{"formula": "IrCu3Al6", "sg": "No. 156", "case": "(11-20) surface plane, 4.1 Å thick", "xc": "hybrid DFT (HSE06)", "work function [eV]": 4.66}
{"formula": "BaPt", "sg": "P63/mmc", "case": "(11-20) surface, 5.0 Å film", "xc": "DFT (PBEsol)", "remark": "doubtful", "work function [eV]": 0.16}
{"formula": "SrMgPd2Ga", "sg": "No. 119", "case": "Zn(Ga) center, 1/5 substitution", "xc": "hybrid DFT (HSE06)", "substitution energy E_sub [eV]": 0.35}
{"formula": "ZrV2SnSe8", "sg": "No. 5", "case": "2D sheet, 2-layer slab", "xc": "r2SCAN+D3(BJ)", "ionization potential [eV]": 5.86}
{"formula": "Mg2Y", "sg": "No. 141", "case": "Ta(Y) center, 1/8 substitution", "xc": "DFT (r2SCAN)", "c lattice constant [Å]": 27.43, "average distance from the impurity site to the 12 nearest atoms [Å]": 3.173, "volume change per atom [%]": -3.458}
{"formula": "ZnSe", "sg": "Cm", "case": "Mg substituting for Zn (site 3 of 6), 1 in 18", "xc": "DD-RSH-CAM", "calculated max. energy gap near EF [eV]": 2.913, "calculated ε(lowest unoccupied) − ε(highest occupied) [eV]": 2.913, "measured": "undoped ZnSe (F-43m): band gap = 2.69 eV"}
{"formula": "LaY3Zn3Ga", "sg": "No. 160", "xc": "PET-OMat-S (machine-learned potential)", "formation energy from the elements [eV/atom]": -0.41}
{"formula": "SnPb2TeO4Br2", "sg": "No. 38", "xc": "hybrid DFT (HSE06)", "calculated E_gap [eV]": 2.26}